formula & space group & case & theory & conduction band minimum below the vacuum level [eV] \\
\hline
monoclinic AgGaTe2 & P2_1/c & (100) surface plane, 7.6 Å thick & HSE & 3.19 \\